First-principles data

r2SCAN gives a defect pair of molybdenum substituting for tungsten and an interstitial hydrogen atom in 2H-tungsten disulfide (2H polytype, at the measured lattice, charge -1, Cs symmetry, local vibrational mode: the 4th highest of 4, mostly of atoms other than the defect's H, in a phonon gap) (remark: its lab check passed, but had no case like this) a harmonic wavenumber of 242 cm-1, a harmonic wavenumber (D in place of the defect's H) of 239 cm-1 and a harmonic wavenumber (³⁴S in place of ³²S at an S 1.45 Å from the defect's H) of 237 cm-1.